| Compound | Symmetry | Case | Theory | Result |
|---|---|---|---|---|
| InGa2AlP4 | Cm | (010) biaxial strain, ε = +2% | HSE06@PBE | theoretical minimum direct band gap 1.841 eV |
| TiCoGe2 | Pmn21 | - | PET-OMat-S (machine-learned potential) | G_Hill 42.26 GPa; Hill-averaged Young's modulus 114.7 GPa; Voigt-Reuss-Hill Poisson ratio ν_VRH 0.356; polycrystalline P-wave velocity 5.118 km s⁻¹; shear sound speed (polycrystalline) 2.417 km s⁻¹; elastic Debye temperature θD 332.3 K |
| NbMoS2Se2 | P3m1 | - | DFT-LDA | V/N 19.1 Å³ per atom |
| Ba3BPO7 | P63mc | uniaxial [0001] strain of +1.5%, laterally clamped | r2SCAN meta-GGA | mean nearest-neighbour (NN) spacing 1.782 angstrom; shortest center-to-vertex distance in the O coordination polyhedron 1.392 angstrom; largest O–ligand distance in the first coordination shell 1.542 angstrom |
| Te2MoO9 | Cmmm | at 9 GPa | DFT (PBEsol) | cell length a 7.110 angstrom; b-axis lattice constant 12.52 angstrom; c 3.741 angstrom; mass density 4.937 g/cm3; mean nearest-neighbour (NN) spacing 1.874 angstrom; ⟨d⟩ from the Te site to its 6 NNs 1.885 angstrom |
| Li4In2GaSb | R-3m | - | DFT (PBEsol) | formation energy -0.32 eV per atom |
| Tb4FeGa6Ge6 | Im-3m | - | DFT (PBE) | V/N 18.9 Å³ per atom |
| AlInSb2 | P-4m2 | [001] axis strained uniaxially by -0.75% | revPBE+D3(BJ) | theoretical energy gap 0.80 eV |